First-principles data

Ge-doped m-Hf0.5Zr0.5O2 (P21/c), 6.25 cat% Ge, epitaxially strained to the (001) plane of the polar phase at -1% biaxial strain, in its own lowest-energy orientation, single Hf15Zr15Ge2O64 SQS
functional: HSE06 on r2SCAN+rVV10 geometries
remark: not checked against measurements
E_HOMO − E_HOMO(polar Pca2_1 film), anion-aligned: 0.09 eV
CBO with respect to the polar Pca21 film, aligned at the anions: -0.29 eV

Ce-substituted Pbca ZrO2 (antipolar orthorhombic), Ce/(all cations) = 6.25%, epitaxially strained to the (001) plane of the polar phase at -2% biaxial strain, in its own lowest-energy orientation, single Zr30Ce2O64 SQS
functional: HSE06 on r2SCAN+rVV10 geometries
remark: not checked against measurements
E_HOMO − E_HOMO(polar Pca2_1 film), anion-aligned: -0.15 eV
CBO with respect to the polar Pca21 film, aligned at the anions: -0.13 eV